At the DFT (r2SCAN) level, trigonal TiTa₂Mo₆(112̄0) surface (No. 162) (d_slab = 7.7 Å) shows an avg. NN distance r_NN of 2.544 angstrom, a distance between the top and bottom atomic planes of the slab of 6.124 angstrom and a min. internuclear distance of 2.473 angstrom.

According to DFT (r2SCAN), tetragonal BaNiSnGe₂(100) surface (No. 107) (d_slab = 6.9 Å) has an avg. NN distance r_NN of 2.630 angstrom, a distance between the top and bottom atomic planes of the slab of 4.950 angstrom and a min. internuclear distance of 2.294 angstrom.

According to DFT (r2SCAN), the (010) surface of In2MnTeO8 (Cmmm) (10.4 Å film) has an avg. NN distance r_NN of 1.944 angstrom, a distance between the top and bottom atomic planes of the slab of 9.392 angstrom and a min. internuclear distance of 1.838 angstrom.

At the DFT (r2SCAN) level, the (311) surface of BaBi3 (Pm-3m) (4.6 Å film) shows an avg. NN distance r_NN of 3.276 angstrom, a distance between the top and bottom atomic planes of the slab of 3.463 angstrom and a min. internuclear distance of 3.091 angstrom.